Calculations on Sc₂Ru₆C [Fm3̄m, #225] with r2SCAN+rVV10 yield a volume of 13.8 A^3/atom. Calculations on K₂AuAs [Cmcm, #63] with r2SCAN+rVV10 yield a volume of 28.6 A^3/atom.